Within HSE06, H interstitial near the interface of noncrystalline SiO₂ on noncrystalline InGaZnO₄ (model 2) (1.5 Å deep in the amorphous SiO₂ measured from interface #1, number of O bonds 1 for charge +1 e and 1 for charge -1 e) (remark: one site in one model; the H stays a proton, with its electrons on the stack's own atoms; this method missed its lab check) is found to have a Fermi contact coupling of 115In at the atom carrying the most spin, charge state 0 of 10260.6 MHz.